When UAs$_2$ (uranium diarsenide) [P4/nmm] is calculated with RPBE, the formation enthalpy is -0.62 eV atom⁻¹. When it is measured, the formation enthalpy is -252 kJ/mol (298 K).